DFT results

PBEsol run on NaNb2O5 in Cmmm finished: lattice constant a = 4.058 Å, lattice constant b = 12.26 Å, lattice constant c = 3.899 Å, density = 4.945 g/cm³, mean distance to the nearest neighbour = 2.072 Å, mean distance from Na to its 12 nearest neighbours = 2.802 Å